Ba2OTe (space group Cmcm) by r2SCAN+rVV10 shifted to the HSE06 gap -> refractive index at 589 nm (along a) 2.34, refractive index at 589 nm (along b) 2.30, refractive index at 589 nm (along c) 2.33